| compound | case | theory | remark | Bader charge of O (ground state) [e] | Bader charge of O (with the core hole, counting its charge) [e] |
|---|---|---|---|---|---|
| (101) surface of α-cristobalite SiO₂ with a single-silanol density of 4.9 nm⁻² | surface O atom (bonded to H and Si, and to Hf of the adsorbate; level with the adsorbate-free surface's top heavy atom) beside the adsorbed product of the step O-Hf(NEt2)3* → O-Hf(NHEt)(NEt2)2* + CH2=CH2 (earlier: Hf(NEt2)4 binds at O-H and loses NEt2 as HNEt2), surface coverage 0.61 nm⁻² | r2SCAN on r2SCAN+rVV10 geometries | the product may have lower forms | -1.48 | -0.92 |